When Ti2Ir (Fd-3m) is calculated with r²SCAN, the density of states N(E) averaged over approximately E_F ± 0.4 eV is 1.103 states/eV per atom.
When RbK2Cu3As2 (R-3m) is calculated with r²SCAN (remark: doubtful), the electron effective mass m* is 0.37 m0.
We ran optB88-vdW on CB4Cl6O (R3m) (at 1 GPa) (remark: doubtful) and found that its electron effective mass m* is 2.16 m0.
When Ba2Sc2O5 (Pbam) (at 6 GPa) is calculated with HSE06, the theoretical E_g (direct) is 4.420 eV.
We ran BEEF-vdW on RaMnSO6 (P312) (at 6 GPa) and found that its maximum local spin moment is 2.701 Bohr magnetons.
We ran LDA on YCoIn5 (P4/mmm) (+2.4% uniaxial strain along [001]) and found that its atomic volume is 21 Å^3/atom.
We ran SG4 on Nb6NiPt (Pm-3) and found that its density of states N(E) averaged over approximately E_F ± 0.2 eV is 1.132 states/eV per atom, its Voigt–Reuss–Hill shear modulus is 90.24 GPa, its polycrystalline Young's modulus (Hill) is 236.9 GPa, its elastic modulus C11 is 399.9 GPa, its elastic modulus C12 is 116.4 GPa and its elastic modulus C44 is 66.16 GPa.
We ran r²SCAN on CaRuC (P4/nmm) and found that its density of states N(E) averaged over approximately E_F ± 0.2 eV is 0.417 states/eV per atom.